At the r2SCAN level, Al8 Ga3 In1 Y4 [I4/mmm] shows a calculated density of 4.765 g/cm3, an avg. NN distance rNN of 2.954 Å, a unit cell dimension a of 8.537 Å, a cell parameter along the c axis of 8.565 Å, an average distance between Ga and its 12 nearest neighbours of 3.007 Å and an average distance between In and its 12 nearest neighbours of 3.067 Å.
At the HSE06+D3 level, Hf1 S4 Zr1 [P2/m] shows a calculated density of 4.691 g/cm3, an avg. NN distance rNN of 2.537 Å, an average distance between Hf and its 6 nearest neighbours of 2.535 Å and an average distance between Zr and its 6 nearest neighbours of 2.554 Å.
According to r2SCAN, P2 Ta1 Ti1 [Pc] has a calculated density of 7.710 g/cm3, an avg. NN distance rNN of 2.499 Å, a unit cell dimension a of 4.694 Å, a b of 4.693 Å, a cell parameter along the c axis of 6.149 Å and an angle β between the conventional lattice vectors a and c of 112.4 degrees.
According to r2SCAN, As2 Ga6 N3 P1 [P31m] has a calculated density of 5.425 g/cm3, an avg. NN distance rNN of 2.087 Å, a unit cell dimension a of 6.177 Å, a cell parameter along the c axis of 5.940 Å and a mean nearest-neighbor distance dNN(Ga) of 2.043 Å.
According to r2SCAN, Sn2GeSi3C2 [Pm] has a calculated density of 4.701 g/cm3, an avg. NN distance rNN of 2.038 Å, a unit cell dimension a of 6.243 Å, a b of 3.646 Å, a cell parameter along the c axis of 6.492 Å and an angle β between the conventional lattice vectors a and c of 90.92 degrees.
According to r2SCAN+rVV10, S5 Sn6 Te4 [P1] has a calculated density of 5.600 g/cm3, an avg. NN distance rNN of 2.698 Å, a unit cell dimension a of 6.944 Å, a b of 6.997 Å, a cell parameter along the c axis of 9.915 Å and an average distance between Te and its 3 nearest neighbours of 2.960 Å.
At the r2SCAN level, NbAl4 [Cm] shows a calculated density of 3.981 g/cm3, an avg. NN distance rNN of 2.674 Å, a unit cell dimension a of 5.359 Å, a b of 17.98 Å, a cell parameter along the c axis of 5.302 Å and an angle β between the conventional lattice vectors a and c of 100.3 degrees.
At the r2SCAN level, Ca1 Mg1 N3 Nb1 [C2] shows a calculated density of 3.938 g/cm3, an avg. NN distance rNN of 2.061 Å, a unit cell dimension a of 10.01 Å, a b of 6.466 Å, a cell parameter along the c axis of 5.858 Å and an angle β between the conventional lattice vectors a and c of 117.6 degrees.
At the r2SCAN level, Cd2 S1 Se1 Te3 Zn3 [Cm] shows a calculated density of 5.432 g/cm3, an avg. NN distance rNN of 2.566 Å, a unit cell dimension a of 35.25 Å, a b of 4.288 Å, a cell parameter along the c axis of 7.418 Å and an angle β between the conventional lattice vectors a and c of 94.10 degrees.
At the r2SCAN+D3(BJ) level, Ni2 Te3 Zr1 [P2_1/m] shows a calculated density of 6.955 g/cm3, an avg. NN distance rNN of 2.561 Å, a unit cell dimension a of 7.308 Å, a b of 3.891 Å, a cell parameter along the c axis of 10.22 Å and an angle β between the conventional lattice vectors a and c of 103.7 degrees.
At the r2SCAN+D3(BJ) level, In2PbGeTe2 [Cm] shows a calculated density of 6.126 g/cm3, an avg. NN distance rNN of 2.751 Å, an average distance between Ge and its 4 nearest neighbours of 2.678 Å and an average distance between Pb and its 4 nearest neighbours of 2.742 Å.
At the r2SCAN level, V2MnMo [P4/mmm] shows a calculated density of 8.029 g/cm3, an avg. NN distance rNN of 2.570 Å, an average distance between Mo and its 8 nearest neighbours of 2.570 Å and an average distance between Mn and its 8 nearest neighbours of 2.570 Å.
According to r2SCAN, AgTlS2 [I-42d] has a calculated density of 6.084 g/cm3, an avg. NN distance rNN of 2.548 Å, a unit cell dimension a of 5.926 Å, a cell parameter along the c axis of 11.70 Å and an average distance between Tl and its 4 nearest neighbours of 2.569 Å.
According to r2SCAN, Al1 Ba2 Ca4 Pb1 [P-1] has a calculated density of 3.442 g/cm3, an avg. NN distance rNN of 3.334 Å, a unit cell dimension a of 7.237 Å, a b of 10.45 Å, a cell parameter along the c axis of 10.45 Å and an average distance between Al and its 9 nearest neighbours of 3.475 Å.
At the HSE06 level, Bi1 Mg4 O12 P2 Sb1 [Amm2] shows a calculated density of 4.629 g/cm3, an avg. NN distance rNN of 1.780 Å, a unit cell dimension a of 5.244 Å, a b of 7.791 Å, a cell parameter along the c axis of 11.98 Å and an average distance between Bi and its 4 nearest neighbours of 2.205 Å.
At the r2SCAN+D3(BJ) level, Ge1 S4 Si1 [P2_1] shows a calculated density of 2.688 g/cm3, an avg. NN distance rNN of 2.146 Å, a unit cell dimension a of 5.908 Å, a b of 7.970 Å, a cell parameter along the c axis of 6.163 Å and an angle β between the conventional lattice vectors a and c of 102.9 degrees.
At the r2SCAN+D3(BJ) level, Mo2 S6 Ta1 [Cm] shows a calculated density of 5.728 g/cm3, an avg. NN distance rNN of 2.409 Å, a unit cell dimension a of 16.82 Å, a b of 3.235 Å, a cell parameter along the c axis of 6.307 Å and an angle β between the conventional lattice vectors a and c of 107.3 degrees.
According to r2SCAN, Al4 Co4 Nb1 Ta1 Ti2 [Cm] has a calculated density of 7.166 g/cm3, an avg. NN distance rNN of 2.481 Å, a unit cell dimension a of 5.858 Å, a b of 8.508 Å, a cell parameter along the c axis of 6.793 Å and an angle β between the conventional lattice vectors a and c of 102.4 degrees.
According to PBEsol, Cd3 Hg1 Se1 Te4 Zn1 [Pm] has a calculated density of 6.258 g/cm3, an avg. NN distance rNN of 2.695 Å, a unit cell dimension a of 7.746 Å, a b of 4.479 Å, a cell parameter along the c axis of 18.43 Å and an angle β between the conventional lattice vectors a and c of 98.12 degrees.
According to r2SCAN, Ru7 Ta2 Ti3 [P3m1] has a calculated density of 10.93 g/cm3, an avg. NN distance rNN of 2.610 Å, a unit cell dimension a of 5.166 Å, a cell parameter along the c axis of 7.976 Å, an average distance between Ti and its 6 nearest neighbours of 2.769 Å and an average distance between Ta and its 6 nearest neighbours of 2.916 Å.
At the PBEsol level, Au2 Pb2 Sn2 Sr3 [Cm] shows a calculated density of 8.403 g/cm3, an avg. NN distance rNN of 2.949 Å, a unit cell dimension a of 11.58 Å, a b of 4.919 Å, a cell parameter along the c axis of 9.430 Å and an angle β between the conventional lattice vectors a and c of 105.7 degrees.
At the r2SCAN level, Co1 Ge1 Ir1 O6 [P-31m] shows a calculated density of 8.222 g/cm3, an avg. NN distance rNN of 1.916 Å, a unit cell dimension a of 4.807 Å, a cell parameter along the c axis of 8.473 Å and an average distance between Ge and its 6 nearest neighbours of 1.925 Å.
At the PBEsol level, Sr2NiO4 [I4/mmm] shows a calculated density of 5.630 g/cm3, an avg. NN distance rNN of 2.066 Å and an average distance between Sr and its 9 nearest neighbours of 2.610 Å.
At the r2SCAN level, H2 Lu1 O2 S2 Y1 [Pm] shows a calculated density of 4.990 g/cm3, an avg. NN distance rNN of 1.738 Å, a unit cell dimension a of 5.407 Å, a b of 3.878 Å, a cell parameter along the c axis of 6.270 Å and an angle β between the conventional lattice vectors a and c of 113.6 degrees.